| compound | space group | case | theory | remark | result |
|---|---|---|---|---|---|
| CsRb$_2$MgBr$_5$ | Immm | - | HSE | - | calculated smallest direct gap 4.958 eV |
| LiScTi$_2$O$_6$ | Pmc2$_1$ | - | HISS | - | calculated widest gap near the Fermi level 5.688 eV; calculated gap between filled and empty levels 5.688 eV |
| CaMg$_5$Cu$_2$ (010) | Immm | 12.3 Å thin film | HSE12s | doubtful | density of states within about 0.2 eV of the Fermi level 0.548 states/eV per atom |
| Ru$_3$Pt$_5$ | P4/mmm | - | PET-OMat-S (machine-learned potential) | - | shear modulus (Hill average) 112.0 GPa; Young's modulus (Hill average) 292.7 GPa; elastic constant C11 413.0 GPa; elastic constant C12 159.6 GPa; elastic constant C13 192.6 GPa; elastic constant C33 359.9 GPa |
| Ba$_6$Sn$_3$AlIn$_2$ | Cm | - | vdW-DF | doubtful: it includes the strain energy of another functional's geometry | energy of mixing from Ba2SnAl and Ba2SnIn in the R3m structure 0.606 meV/atom |
| Zr$_6$C$_2$N | P$\bar{3}$1m | - | r²SCAN | doubtful: the cell's symmetry or starting geometry may have kept it from a lower structure | density of states within about 0.4 eV of the Fermi level 0.756 states/eV per atom |
| TaTe4I | P-1 | sheet, 2 layers | rVV10 | - | electron affinity 4.73 eV |
| La$_2$Pd$_6$Ga | C2/m | - | r²SCAN | - | mean distance from Pd to its 10 nearest neighbours 2.879 Å |
| VPt$_4$S$_3$Se$_7$ | Cm | 2D slab, number of layers: 2 | rVV10 | - | cleavage energy 0.53 J/m2 |
| BeTe | F-43m | Co substituting for Be, 1 in 16 | r²SCAN | - | lattice constant a 5.679 Å; mean distance from the doped site to its 4 nearest neighbours 2.560 Å; change in volume per atom 1.144 % |
| CaMgSb (100) | I4/mmm | 8.8 Å thin film | r²SCAN | - | work function 3.65 eV |
| ZrIr$_2$Cu | P4/mmm | - | r²SCAN | - | density of states within about 0.4 eV of the Fermi level 0.700 states/eV per atom |